| crystal | space group | functional | electric field gradient V<sub>zz</sub> at Bi [×10²¹ V/m²] | asymmetry parameter η of the Bi EFG tensor | Bi quadrupolar coupling magnitude [MHz] | max. NQR freq. (Bi) [MHz] |
|---|---|---|---|---|---|---|
| Mg<sub>2</sub>RhBi | P4/mmm, #123 | r2SCAN | -19.7 | 0.00 | 201 | 33.4 |